| compound | space group | system | method | remark | result |
|---|---|---|---|---|---|
| vacancy-ordered double perovskite Cs2TeCl6 | Fm-3m | - | hybrid DFT (HSE06) | doubtful: two programs disagree under PBEsol | polycrystalline longitudinal sound velocity 2.146 km/s |
| trigonal strontium scandium hafnium oxide (Sr₃Sc₂HfO₉) | No. 164 | - | DFT (r2SCAN) | - | density ρ 5.371 g/cc; average nearest-neighbor distance 2.214 angstrom; unit-cell parameter a 5.813 angstrom; length of lattice vector c 7.134 angstrom; mean distance between the hafnium site and the 6 closest atoms 2.042 angstrom |
| Pt2Si | I4/mmm | +2% uniaxial strain along [110], other dimensions held | DFT (LDA) | - | electronic DOS in a window of about ±0.2 eV centered on the Fermi energy 0.288 states/eV per atom; average band velocity magnitude at E_F 9.391 10⁵ m/s |
| tetragonal intermetallic Rh₅TlAl₄ | No. 123 | - | DFT (r2SCAN) | - | computed energy band gap 0.00 eV |